compound & symmetry & system & functional & remark & result \\
\hline
amorphous Ga-Zn-O with Ga:Zn = 1:2 & - & O atom (neighbours Ga at 1.87 Å (which has 4 O), Zn at 1.90 Å (4 O), Zn at 2.03 Å (4 O); 3.64 Å from the defect) at an O vacancy (charge 0; the missing O was bonded to 1 Ga and 2 Zn; nearest metals Zn at 1.3 Å, Ga at 1.6 Å, Zn at 2.2 Å, Zn at 3.4 Å and Ga at 3.4 Å) & LAK with a full core hole on r2SCAN geometries & such values missed their lab check; a learned potential made the glass & shift of the onset of the O K-edge absorption (relative to the same atom without the defect) -0.33 eV; shift of the centroid of the O K-edge absorption (relative to the same atom without the defect) 0.20 eV \\
one Mn atom on free-standing pristine monolayer 1H-WSe$_2$, at 4% biaxial tension & - & - & RPBE on r2SCAN+rVV10 geometries & not checked against measurements; a trap on the path costs more to leave; assumes that the spin changes freely & barrier to pass through the sheet from where it lands 0.54 eV \\
GaN & - & As$_{N}$-P$_{N}$, charge state +1, C1 symmetry & PBEsol at r2SCAN's lattice & - & mean distance from P to 4 Ga neighbours (for the defect's P) 2.230 Å \\
hexagonal La$_2$O$_3$ & P$\bar{3}$m1, trigonal & Al$_{La}$-H$_{i}$, charge state -1, Cs symmetry & PBEsol at r2SCAN's lattice & - & mean distance from H to 3 La neighbours (for the defect's H, 70-site cell, one k-point) 2.536 Å; mean distance from Al to 4 O neighbours (for the defect's Al, 70-site cell, one k-point) 1.805 Å \\
rutile SnO$_2$(110) hydroxylated to 4.7 terminal OH and 4.7 bridging OH per nm² & - & C atom (in C2H6Al; bonded to 3 H and Al; one of 2 alike) of the adsorbed product of the step O-H* + AlMe3 → O-AlMe2* + CH4, θ = 0.78 nm⁻² & PBEsol ΔSCF on r2SCAN+rVV10 geometries & not checked against measurements; the product may have lower forms & core-level C 1s binding-energy shift (relative to C bonded to 3 H and Al in gaseous AlMe3) -1.45 eV \\
amorphous InGaZnO$_4$ surface model (OH coverage = 6.9 nm⁻²) & - & band of the rock of CH3 bonded to C (the highest in wavenumber of 4 such; one mode per cell) at the reacting site before the step O-AlMe(OiPr)* + H2O → O-Al(OH)(OiPr)* + CH4 (earlier: AlMe2(OiPr) monomer binds at O-H and loses Me as CH4), supercell cross-section 1.2 nm² & r2SCAN+rVV10 & not checked against measurements; one small patch, and a learned potential made the glass & infrared intensity (per cell, field normal to the surface) 0.1 km/mol \\
Si(100)-(2×1):Cl with one Cl per dimer atom & - & etch step (*Si)2(*SiCl)SnCl + Cl2(g) → (*Si)2SnCl2 + *SiCl2 (Cl2 breaking the Sn-Si dimer bond; Sn in place of the reacting Si atom), supercell cross-section 1.18 nm² & rev-vdW-DF2//r2SCAN+rVV10 & r2SCAN+rVV10 missed its lab check on barriers; a lower path may exist; a spin crossing wasn't calculated; a state is metallic, and so sensitive to the k-mesh; its electronic state is in doubt; other bonds change too; the product isn't quite the equation's & reverse barrier 2.51 eV \\
Si$_2$N$_2$O & - & O PKA, sinoite structure with c < b < a, coordination 2 Si, 200-atom supercell at 0 K, recoil ≈3° away from [010], 74° from the nearest bond vector, path missing the Si atom 0.4 Å ahead by 1.6 Å, one trajectory with a 18.8 eV recoil & HSE06 on r2SCAN geometries & not checked against measurements & energy stored in the relaxed damage 8.56 eV \\
amorphous In2O3 & - & O atom (neighbours In at 2.07 Å (which has 4 O), In at 2.11 Å (5 O), In at 2.14 Å (5 O); 2.1 Å from the defect) at an O vacancy (charge +2; the missing O was bonded to 4 In; nearest metals In at 2.2 Å, In at 2.6 Å, In at 2.7 Å, In at 2.8 Å and In at 3.6 Å) & LAK on r2SCAN geometries & such values missed their lab check; a learned potential made the glass; includes a lasting rearrangement of the glass & quadrupole coupling C_Q of ¹⁷O 5.48 MHz; field-gradient asymmetry η 0.09 \\
one adsorbed Os atom on an Ta(110) substrate & - & - & RPBE & the same calculation in r2SCAN+rVV10 missed its lab check on metal adatoms & adsorption energy from the free atom (negative if bound) -7.596 eV \\
near-interfacial C DB (three back bonds to Si) with added S in a stack of SiO$_2$ on {0001}-oriented 4H-SiC & - & d = 0.9 Å into 4H-SiC, interface 2: SiO$_2$/C-face 4H-SiC(000$\bar{1}$) & HSE06 hybrid DFT & one site in one model; the site was built around H, so may be tight; a lower structure may be missing; its depth differs with its charge; not checked against measurements & binding energy (positive if bound) relative to a free S atom (charge +1 before and after) 3.14 eV; binding energy (positive if bound) relative to a free S atom (charge 0 before and after) 2.41 eV; binding energy (positive if bound) relative to a free S atom (Fermi level at the VBM of 4H-SiC) 3.00 eV; binding energy (positive if bound) relative to a free S atom (Fermi level at mid-gap of 4H-SiC) 2.41 eV \\
Ti2CN & I41/amd & Fe migration by the interstitial mechanism, an ordered alloy & r2SCAN meta-GGA & - & Bader charge of Fe (in the lowest state) 0.49 e; magnetic moment of Fe (in the lowest state) 1.50 μB; relaxation volume (in the lowest state) 17.3 Å³; shortest Fe-C distance (in the lowest state) 1.91 Å; shortest Fe-N distance (in the lowest state) 1.91 Å; shortest Fe-Ti distance (in the lowest state) 2.17 Å \\